Calculated properties

Zr substituting for one Al atom in the top layer of Al/Ir-terminated IrAl(110) / rev-vdW-DF2 / height of Zr above the clean surface's top atoms: 0.15 Å / displacement of Zr from the lattice site: 0.15 Å / distance from Zr to the nearest Ir: 2.71 Å / distance from Zr to the nearest Al: 3.00 Å / Bader charge of Zr: 1.59 e / largest displacement of a host atom: 0.10 Å
Zr in place of one Mo atom 1.1 Å below the Si-terminated tetragonal MoSi2(112) surface / rev-vdW-DF2 / height of Zr above the clean surface's top atoms: -0.80 Å / displacement of Zr from the lattice site: 0.34 Å / distance from Zr to the nearest Si: 2.65 Å / Bader charge of Zr: 1.20 e / largest displacement of a host atom: 0.32 Å